Computed values

c-C(CH<sub>2</sub>CH<sub>3</sub>)(SiI<sub>3</sub>)CHCHCHCH on CoSi<sub>2</sub>(110) with mixed Co/Si termination was studied in rev-vdW-DF2 (remark: this method missed its lab check on binding energies), where its harmonic free energy of adsorption at 10 Pa (200 °C) equals 0.25 eV, its harmonic free energy of adsorption at 10 Pa (300 °C) equals 0.54 eV and its harmonic free energy of adsorption at 10 Pa (400 °C) equals 0.83 eV.
C2H6 adsorbed on Al-terminated Ni2Al3(10-11) was studied in rev-vdW-DF2 (remark: this method missed its lab check on binding energies), where its harmonic free energy of adsorption at 10 Pa (200 °C) equals 0.70 eV, its harmonic free energy of adsorption at 10 Pa (300 °C) equals 0.88 eV and its harmonic free energy of adsorption at 10 Pa (400 °C) equals 1.05 eV.
the Al(N,N'-dimethylacetamidinate)(CH<sub>3</sub>)<sub>2</sub> fragment on Al/Ni-terminated NiAl(110) (Me-amd: N,N'-dimethylacetamidinate) was studied in r²SCAN+rVV10//rev-vdW-DF2 (remark: the same calculation in rev-vdW-DF2 missed its lab check on binding energies), where its harmonic free energy of adsorption at 10 Pa (200 °C) equals 0.13 eV.
Within rev-vdW-DF2, AlCp adsorbed on Al-terminated D023-ZrAl3(110) (remark: this method missed its lab check on binding energies) is found to have a harmonic free energy of adsorption at 10 Pa (200 °C) of -0.57 eV, a harmonic free energy of adsorption at 10 Pa (300 °C) of -0.33 eV and a harmonic free energy of adsorption at 10 Pa (400 °C) of -0.09 eV.
Al(N(CH3)2)3 adsorbed on Al/Cu-terminated η2-CuAl(001) (axes b < c < a) was studied in RPBE//rev-vdW-DF2 (remark: the same calculation in rev-vdW-DF2 missed its lab check on binding energies), where its harmonic free energy of adsorption at 10 Pa (200 °C) equals 0.17 eV, its harmonic free energy of adsorption at 10 Pa (300 °C) equals 0.47 eV and its harmonic free energy of adsorption at 10 Pa (400 °C) equals 0.77 eV.